Calculated properties

* PtPdZn4, (100) film, about 8 Å thick (on the ordered crystal's own axes): v2-sregTM electron work function 3.94 eV
* Zr3C2N, (10-10) film, about 8 Å thick ({211} on the underlying cubic axes), with O for the outermost C: DFT (r2SCAN) electron work function 3.54 eV
* RuSnSe, (010) film, about 9 Å thick (on the ordered crystal's own axes), with S for the outermost Se: DFT (PBEsol) electron work function 4.51 eV
* Ti3MnPd4 (space group P4/mmm), (110) facet, 4.4 Å slab: DFT (r2SCAN) (remark: doubtful) electron work function 4.17 eV